Computed values

Calculations on a freestanding 1.3 nm thick membrane with (0001) surface orientation, made of tantalum mononitride (TaN) (P-6m2, No. 187) (9 atomic layers thick, Ta-terminated top and bottom, top side covered with 6.7 ordered F adatoms per nm², current in the [1-100] direction at 300 K) with r2SCAN (remark: not checked against measurements; a slightly lower magnetic state may exist; for the clean film: magnetic here, unlike the bulk, perhaps spuriously; for the clean film: functionals differ widely on its moments; for the clean film: not relaxed again in its lowest spin state; for the clean film: another spin state competes) yield a ratio to the clean film's ballistic conductance (along the same crystal direction) of 0.833.